Simulation summary

According to scalar-relativistic PBE0, the isolated neutral Kr–Rb diatomic system (most stable electronic state found, E = 0 for the dissociated atoms) (remark: not checked against measurements) has a two-body interaction energy at 3.5 Å separation of 0.079 eV and a two-body interaction energy at 3.75 Å separation of 0.043 eV.